According to r²SCAN+rVV10, Li₂InB₂ [R3̄m] has an average volume per atom of 13.4 Å^3/atom.
At the r²SCAN+rVV10 level, Zr2N2ICl [Pmm2] shows an average volume per atom of 22.0 Å^3/atom.